## Mn substituting for Cu at the Σ5 (310)[001] symmetric tilt grain boundary in θ-CuAl2, 1.1 solute atoms per nm²
r2SCAN results
remark: not checked against measurements; may include another fault beside the boundary; the solute's site lies off the boundary plane
energy of segregation from the same kind of site in bulk CuAl2 to the most stable site (negative if bound): 0.06 eV